{"compound": "Ag₃Te₂", "space_group": "P4̄2₁m, tetragonal", "method": "r2SCAN+rVV10", "shear modulus [GPa]": 10, "Young's modulus [GPa]": 27}
{"compound": "A15 GaMo₃", "method": "DFT-r2SCAN", "shear modulus [GPa]": 127, "Young's modulus [GPa]": 326}
{"compound": "Zr₈C₃N₄", "space_group": "R3̄m, rhombohedral", "method": "DFT-r2SCAN", "shear modulus [GPa]": 156, "Young's modulus [GPa]": 381}
{"compound": "Zn₄Ca₂Sr", "space_group": "Immm, orthorhombic", "method": "DFT-r2SCAN", "shear modulus [GPa]": 12, "Young's modulus [GPa]": 31}
{"compound": "Cr₅Mo₁₁", "space_group": "Pm, monoclinic", "method": "DFT-r2SCAN", "shear modulus [GPa]": 117, "Young's modulus [GPa]": 296}
{"compound": "OsCe₃", "space_group": "Pnma, orthorhombic", "method": "DFT-r2SCAN", "shear modulus [GPa]": 15, "Young's modulus [GPa]": 40}
{"compound": "Y₃Sb₂Te", "space_group": "P3̄m1, trigonal", "method": "DFT-r2SCAN", "shear modulus [GPa]": 39, "Young's modulus [GPa]": 97}
{"compound": "Cu3Au-type PbPt₃", "method": "DFT-PBEsol", "shear modulus [GPa]": 51, "Young's modulus [GPa]": 141}
{"compound": "AgCr3O8", "space_group": "C2/m", "method": "r2SCAN+U+rVV10", "shear modulus [GPa]": 32, "Young's modulus [GPa]": 81}
{"compound": "SnZr₃O₈", "space_group": "P4̄3m, cubic", "method": "DFT-PBEsol", "shear modulus [GPa]": 53, "Young's modulus [GPa]": 148}
{"compound": "wurtzite GaP", "method": "DFT-r2SCAN", "shear modulus [GPa]": 57, "Young's modulus [GPa]": 141, "experiment": "GaP (F-43m): shear modulus 56.5 GPa, Young's modulus 140 GPa"}
{"compound": "Mo₂Er₂C₃", "space_group": "C2/m, monoclinic", "method": "DFT-r2SCAN", "shear modulus [GPa]": 112, "Young's modulus [GPa]": 275}
{"compound": "Ti4InAlN2", "space_group": "P-3m1", "method": "DFT-r2SCAN", "shear modulus [GPa]": 116, "Young's modulus [GPa]": 281}
{"compound": "CdAg₂GeTe₄", "space_group": "I4̄2m, tetragonal", "method": "DFT-r2SCAN", "shear modulus [GPa]": 14, "Young's modulus [GPa]": 38}
{"compound": "ordered Hf₀.₅Zr₀.₅Fe₂", "space_group": "F4̄3m, cubic", "method": "DFT-r2SCAN", "shear modulus [GPa]": 91, "Young's modulus [GPa]": 225}
{"compound": "Zr₂Mg", "space_group": "R3̄m, rhombohedral", "method": "DFT-r2SCAN", "shear modulus [GPa]": 45, "Young's modulus [GPa]": 112}
{"compound": "SnMg₂Sc", "space_group": "I4/mmm, tetragonal", "method": "r2SCAN+rVV10", "shear modulus [GPa]": 29, "Young's modulus [GPa]": 75}
{"compound": "Ga₂Si₂O₇", "space_group": "P1̄, triclinic", "method": "DFT-r2SCAN", "shear modulus [GPa]": 72, "Young's modulus [GPa]": 185}
{"compound": "Mg₂CaF₆", "space_group": "P4₂/mnm, tetragonal", "method": "DFT-r2SCAN", "shear modulus [GPa]": 41, "Young's modulus [GPa]": 106}
{"compound": "CoTa₄As", "space_group": "P4/nbm, tetragonal", "method": "r2SCAN+rVV10", "shear modulus [GPa]": 144, "Young's modulus [GPa]": 357}
{"compound": "Ga₉Ni₂Tm₃", "space_group": "Immm, orthorhombic", "method": "DFT-r2SCAN", "shear modulus [GPa]": 64, "Young's modulus [GPa]": 157}
{"compound": "tapiolite-(Mn) (Ta₂MnO₆)", "method": "r2SCAN+U", "shear modulus [GPa]": 89, "Young's modulus [GPa]": 231}
{"compound": "Er2NiIn2Sn4", "space_group": "Cmmm", "method": "r2SCAN+rVV10", "shear modulus [GPa]": 44, "Young's modulus [GPa]": 109}
{"compound": "Na5Nd4Ge4O16F", "space_group": "I-4", "method": "r2SCAN+rVV10", "shear modulus [GPa]": 40, "Young's modulus [GPa]": 106}
{"compound": "As₃Te₂", "space_group": "R3̄m, rhombohedral", "method": "r2SCAN+rVV10", "shear modulus [GPa]": 14, "Young's modulus [GPa]": 37}
{"compound": "V₂Tl₂Rb₂O₇", "space_group": "P3̄m1, trigonal", "method": "r2SCAN+U", "shear modulus [GPa]": 19, "Young's modulus [GPa]": 47}
{"compound": "W₃Bi₁₇O₃₄", "space_group": "P1, triclinic", "method": "r2SCAN+U", "shear modulus [GPa]": 28, "Young's modulus [GPa]": 72}
{"compound": "Ti₈C₂N₃", "space_group": "R3̄m, rhombohedral", "method": "DFT-r2SCAN", "shear modulus [GPa]": 116, "Young's modulus [GPa]": 291}
{"compound": "Ti₂HfScSb₂", "space_group": "I4mm, tetragonal", "method": "DFT-r2SCAN", "shear modulus [GPa]": 53, "Young's modulus [GPa]": 136}
{"compound": "Bi₄Sc₅Se", "space_group": "C2/m, monoclinic", "method": "DFT-r2SCAN", "shear modulus [GPa]": 39, "Young's modulus [GPa]": 99}
{"compound": "Ba4InBi4", "space_group": "P42/nmc", "method": "DFT-r2SCAN", "shear modulus [GPa]": 12, "Young's modulus [GPa]": 31}
{"compound": "IrF₄", "space_group": "Fdd2, orthorhombic", "method": "DFT-r2SCAN", "shear modulus [GPa]": 19, "Young's modulus [GPa]": 49}